Calculated properties

* ordered Ga₀.₇₅Al₀.₂₅N [Pm], Pm atomic arrangement with 33% mixed pairs: PW91 (remark: doubtful: it includes the strain energy of another functional's geometry) E_rel (reference: Pm ordering, 38% unlike pairs) 0.347 meV/atom
* ordered Ga₀.₂₅Al₀.₇₅N [Pm], Pm atomic arrangement with 42% mixed pairs: PET-OMat-S (machine-learned potential) E_rel (reference: Pm ordering, 38% unlike pairs) 0.037 meV/atom